First-principles data

formula	space group	system	method	remark	result
hexagonal BaPt4In6	P-6m2, No. 187	neutral In-site vacancy (11-fold site), 33-atom cell	SOGGA	-	density of states within about 0.4 eV of the Fermi energy 0.397 states/eV per atom
trigonal YGa3Al2	P-3m1, No. 164	neutral Y-site vacancy, 36-atom cell	r2SCAN-L	doubtful	density of states within about 0.4 eV of the Fermi energy 0.392 states/eV per atom
tetragonal RuCo3CuAl3	P4mm, No. 99	neutral Ru-on-Al antisite (next to 8 Al, 4 Co, 1 Cu and 1 Ru), 32-atom cell	HSE06	-	density of states within about 0.4 eV of the Fermi energy 0.259 states/eV per atom; spin polarization ratio near the Fermi energy -6.17 %; cell spin magnetic moment 20.96 μB; largest local spin magnetic moment μ_spin 2.189 μB
ScRhNi4	F-43m	neutral Sc-on-Rh antisite, 24-atom cell	PBEsol	-	density of states within about 0.4 eV of the Fermi energy 1.274 states/eV per atom; cell spin magnetic moment 0.000 μB; largest local spin magnetic moment μ_spin 0.000 μB